Crystal; Space group; Method; Modulus of rigidity [GPa]; Young's modulus [GPa]; Lateral contraction ratio ν; Mass density [g/cm^3]; K [GPa]; Universal anisotropic index
MnFeRu2; No. 123; r²SCAN; 102; 265; 0.30; 9.83; 217; 1.5
SrNiSnGe2; No. 107; r²SCAN; 35.0; 90.9; 0.30; 6.52; 75.8; 0.11
Ba4SnBi; No. 141; r²SCAN; 10.1; 26.4; 0.30; 4.91; 22.2; 0.91
Zr3Co2In3; No. 189; r²SCAN; 64.3; 162; 0.26; 8.01; 114; 0.12